DFT results

When a hydroxyl's O at interstitial H (charge +1) in low-density non-crystalline InGaZnO4 (mass density 5.24 g/cm³) is calculated with LAK with a full core hole on r²SCAN geometries (remark: such values missed their lab check; a learned potential made the glass; some sites aren't minima in HSE06; some sites include a lasting rearrangement of the glass), the shift of the centroid of the O K-edge absorption (relative to the same atom without the defect, mean over the 3 sites where it's bonded to 3 Zn) is 0.97 eV.
When the O atom (of those within 4 Å) whose 1s level changes most at an O vacancy (charge +2) in amorphous In-Ga oxide (In:Ga = 1:5) is calculated with r²SCAN with half a core hole (remark: such values missed their lab check; a learned potential made the glass; some sites aren't minima in HSE06; most sites include a lasting rearrangement of the glass), the shift of the centroid of the O K-edge absorption (relative to the same atom without the defect, mean over the 4 sites where it's bonded to 2 In and 2 Ga) is -0.23 eV and the shift of the centroid of the O K-edge absorption (relative to the same atom without the defect, mean over the 6 sites where it's bonded to 1 In and 2 Ga) is -0.13 eV.